r2SCAN+rVV10 predicts that the band of the Si-O stretch of OH bonded to Si (mixed with the bend of OH bonded to Si; motion of the slab's own bonds; the lower in wavenumber of 2 such; 2 modes per cell) at the reacting site before the step O-SiMe3* + ZrCp(NMe2)3 → O-Zr(C5H5)(NMe2)2* + SiMe3(NMe2) (earlier: SiMe3(NMe2) binds at O-H and loses NMe2 as HNMe2) on hydroxylated (101) face of α-cristobalite SiO2 with 4.9 OH nm⁻² present as single silanols (1.6 nm² supercell) (remark: such values missed their lab check in r2SCAN+rVV10) has a harmonic wavenumber of the lowest mode in the band of 892 cm-1, a harmonic wavenumber of the highest mode in the band of 910 cm-1, a harmonic wavenumber ν̃ probed by a surface-normal electric field of 907 cm-1 and an ω_harm (E ∥ surface) of 897 cm-1.

HSE06 hybrid DFT predicts that interstitial H in amorphous Sn-Zn oxide (Sn:Zn = 1:1) (remark: a learned potential made the glass; not checked against measurements; some of its traps are shallow in r2SCAN, and may ionise in a larger cell) has an inter-site SD of the energy change on going from the hydride to a hydroxyl beside two trapped electrons at net charge -1 of 0.32 eV.

optB88-vdW//rev-vdW-DF2 gives BH3* on Pt(111) (remark: the same calculation in rev-vdW-DF2 missed its lab check) an adsorption energy, with more negative values meaning stronger binding of -2.08 eV.

rev-vdW-DF2//r2SCAN+rVV10 gives initially bare Ag(111), after adsorbing 20.8 F per nm² (0.86 nm² cell) (remark: a rebuilt layer, which a real surface needn't reach; r2SCAN+rVV10 missed its lab check on level shifts) a Φ of 7.11 eV and a Δφ vs. the unmodified surface of 2.37 eV.

HISS predicts that near-interface N_O in an a-HfO2/a-InGaZn4O7 stack (site in the amorphous InGaZn4O7 film, 4.0 Å off interface 2, bonds to 1 gallium and 2 zinc) (remark: one site in one model; includes a wider rearrangement of the stack; not converged with the cell's size; the same calculation in HSE06 missed its lab check) has an effective Hubbard correlation energy U of the defect at charge +3 of -1.42 eV.

r2SCAN meta-GGA predicts that an O atom (bonded to 1 Ga and 3 Zn; 3.30 Å from the defect) at an O vacancy holding one H (charge +1; as H on metal; the missing O was bonded to 1 Ga and 2 Zn; nearest metals Ga at 1.7 Å, Zn at 1.9 Å, Zn at 3.3 Å, Zn at 3.3 Å and Ga at 3.3 Å) in amorphous Ga-Zn-O with Ga:Zn = 1:2 (remark: such values missed their lab check; a learned potential made the glass) has a C_Q(¹⁷O) of -1.63 MHz and a quadrupolar asymmetry parameter η_Q of 0.83.

optB88-vdW//rev-vdW-DF2 predicts that SiH3SiH2 adsorbed on the Rh(111) surface precovered with 9.9 × 10^14 F atoms/cm² (1.01 nm² surface supercell) (remark: the same calculation in rev-vdW-DF2 missed its lab check on clean surfaces) has an E_form using SiH4 gas and H2 gas as references of -2.14 eV.

HSE06 hybrid DFT gives a Ti interstitial defect (Ti_{i}) in cubic dysprosium oxide (Δμ_i = 0 for all elements, relative to the elemental phases) (remark: a lower state may be missing; a hybrid suits this metal reservoir poorly; the guest's 4f shell is frozen; not checked against measurements) a defect formation energy at mid-gap of 0.01 eV, a lowest-formation-energy charge state at midgap of 3 e, a formation energy E_f of the defect with charge +4 for a Fermi level at the top of the valence band of -10.63 eV, a formation energy E_f of the defect with charge +3 for a Fermi level at the top of the valence band of -8.18 eV, a formation energy E_f of the defect with charge +2 for a Fermi level at the top of the valence band of -5.26 eV and a formation energy E_f of the defect with charge +1 for a Fermi level at the top of the valence band of -1.19 eV.

RPBE//rev-vdW-DF2 predicts that the reaction Ni(Me-amd)2* + H* → Ni(Me-amd)* + HMe-amd* on Al-terminated Ni2Al3(10-11) (HMe-amd: N,N'-dimethylacetamidine, Me-amd: N,N'-dimethylacetamidinate) (remark: this method puts whole depositions too far uphill) has a surface reaction energy ΔE, each adsorbate in its own cell of -0.69 eV.

r2SCAN ΔSCF predicts that a N–Ba defect pair (NO–BaHf) in monoclinic hafnium oxide (charge -1, on the O site with 3 Hf at 2.04 to 2.14 Å, atom: N with 1 O at 1.50 Å, 3 Hf at 2.06 to 2.50 Å and 1 Ba at 2.66 Å, part of the defect) (remark: such values missed their lab check) has a N 1s XPS chemical shift vs. N on the O site (q = -1) of 2.60 eV, an initial-state term of ΔE_B(N 1s) (reference: N on the O site, defect charge -1) of 2.24 eV and a N 1s XPS shift due to final-state effects (referenced to nitrogen substituting for oxygen in the -1 charge state) of 0.36 eV.

r2SCAN on HSE06 geometries predicts that a Ni atom occupying an Al lattice site (NiAl) in alpha-alumina in No. 167 (charge -1, spin 1, about C3 symmetry, nucleus: O with 4 Al at 1.83 to 2.01 Å, 4.2 Å from the atom with the most spin, mean of 3 alike) has a ¹⁷O nuclear quadrupole coupling e²Qq/h of 2.18 MHz and a ∫(ρ↑ − ρ↓) dV over the atom's Voronoi cell of 0.003 electrons.

HSE06 on r2SCAN geometries predicts that an O atom (bonded to 4 In; 3.55 Å from the defect) at an O vacancy holding two H (charge +2; as one H on metal and a hydroxyl; the missing O was bonded to 4 In; nearest metals In at 2.1 Å, In at 2.1 Å, In at 2.4 Å, In at 2.6 Å and In at 3.5 Å) in In2O3 with an amorphous structure (remark: such values missed their lab check; a learned potential made the glass) has a C_Q(¹⁷O) of 2.02 MHz.

PBEsol on HSE06 geometries predicts that Hg on Si's site in 4H-SiC in P63mc (4H polytype, charge +1, spin 3/2, on the hexagonal site of Si, about C3v symmetry, nucleus: C with 4 Si at 1.88 to 1.89 Å, 2.88 Å from the atom with the most spin, mean of 6 alike) has a ¹³C isotropic hyperfine parameter a_iso of 2.71 MHz, an anisotropic ¹³C HFC A_aniso (A∥ = A_iso + 2A_aniso) of 1.55 MHz and a ∫(ρ↑ − ρ↓) dV over the atom's Voronoi cell of 0.045 electrons.

HSE06 on r2SCAN geometries gives an O atom (bonded to 2 Ga and 1 Zn; 3.10 Å from the defect) at an O vacancy with one H 3.9 Å away (charge -1; as H on metal; the missing O was bonded to 2 Ga and 2 Zn; the metals nearest to the vacant site are Ga at 1.4 Å, Ga at 1.7 Å, Ga at 2.1 Å, Ga at 3.0 Å and Ga at 3.6 Å) in amorphous Ga-Zn oxide (Ga:Zn = 5:1) (remark: such values missed their lab check; a learned potential made the glass; metals trap two of the electrons) a C_Q(¹⁷O) of 6.04 MHz.

rev-vdW-DF2 with spin-orbit coupling predicts that an AbC AbC parallel bilayer, CdI2-type ZnBr2 on SnSe2 (anion positions in capital letters, lowest plane first, strained to remove the lattice mismatch) (remark: not checked against measurements) has a calculated band gap of 0.61 eV.

rev-vdW-DF2 gives the band of the up-and-down vibration of H bonded to three Mo (mixed with the in-plane vibration of H bonded to three Mo; one mode per cell) at the reacting site after the step N2H4 → NHNH2* + H* (N2H4 dissociates at a bond to H) on bare (110)-oriented Mo (1.1 nm² supercell) (remark: such values missed their lab check in r2SCAN+rVV10; the product may have lower forms) a harm. freq. of 1148 cm-1.